DFT results

Q: What does r2SCAN give for copper niobium selenide (I-42m)?
A: The formation energy per atom is -0.5 eV/atom.